DFT results

Compound  Space group  Method  Longest distance from S to its first shell of neighbours [Å]
Ba2ZnS3  Pnma  HSE06  2.457